{"formula": "SiH3(NiPr2) adsorbed on bare α-Al2O3(0001)", "case": "coverage 0.73 per nm², intact", "xc": "r2SCAN+rVV10", "remark": "at best metastable, as a reacted form is lower in r2SCAN+rVV10", "shortest bond from adsorbate N to surface Al [Å]": 2.04, "largest change in Si-N bond length on adsorption [Å]": 0.102, "largest change in C-N bond length on adsorption [Å]": 0.074, "largest change in Si-H bond length on adsorption [Å]": -0.015}
{"formula": "HNEt2 adsorbed on bare NiAl(110)", "case": "coverage 1.08 per nm², intact", "xc": "r2SCAN+rVV10", "shortest bond from adsorbate N to surface Al [Å]": 2.11, "largest change in C-N bond length on adsorption [Å]": 0.038, "largest change in C-H bond length on adsorption [Å]": -0.014}